We ran r2SCAN on the Mn–vacancy pair moving on the Nb sublattice in columbium (path: the lowest for long-range travel) (remark: an unconfirmed saddle; the same calculation in PBEsol missed its lab check) and found that its minimum eigenvalue of ΔP_ij = P_ij(saddle) − ⟨P_ij(ground state)⟩, averaged over orientations, P being the elastic dipole tensor (positive for expansion) is -3.1 eV, its middle principal value of the elastic dipole difference between the transition state and the orientational average of the ground state, positive for expansion is 6.5 eV and its ΔP_max, largest principal elastic dipole of the transition state after subtracting the orientation-averaged ground-state dipole (positive for dilatation of the crystal) is 6.5 eV.

We ran PBEsol ΔSCF on r2SCAN+rVV10 geometries on a surface Si atom (bonded to 4 Ni and Si, and to C of the adsorbate; level with the adsorbate-free surface's top heavy atom; one of 2 alike) beside reacted GaMe3 (split into CH3Ga (on Ni and Si) and 2 × CH3 (on Si)) on clean (010)-oriented NiSi surface (Pnma convention, b shorter than a and c) (surface concentration Γ = 0.89 nm⁻²) (remark: its lab check passed, but had no case like this; the thin slab distorts; the surface is metastable, as it has a lower form; other products may be lower) and found that its E_B(Si 2p3/2) (E_F = 0, calibrated to one experimental line) is 99.48 eV and its binding energy offset of the silicon 2p3/2 photoemission peak from the substrate's own peak is -0.28 eV.

We ran r2SCAN + T-matrix and Boltzmann transport on N in an interstitial position (N_{i}) in zincblende GeSi (ordered approximant, net defect charge -1 e, 1×10²⁶ defects/m³, e-ph scattering omitted) (remark: this method missed its lab check on dopants that give free carriers; the real, disordered material conducts heat much less well) and found that its lattice thermal conductivity κ_L at 300 K with the defect modeled as a massless force-constant perturbation is 53.6 W/m·K.

We ran binary-encounter-Bethe (BEB) theory on Hartree-Fock orbitals with an ωB97M-V threshold on gaseous CF2CFCF2 (name: pentafluoroallyl radical) (remark: not checked against measurements) and found that its electron-impact ionisation rate coefficient for Maxwellian electrons at kT = 2 eV is 1.6e-16 m³/s, its electron-impact ionisation rate coefficient for Maxwellian electrons at kT = 3 eV is 9.6e-16 m³/s, its electron-impact ionisation rate coefficient for Maxwellian electrons at kT = 5 eV is 5.9e-15 m³/s and its electron-impact ionisation rate coefficient for Maxwellian electrons at kT = 10 eV is 3.7e-14 m³/s.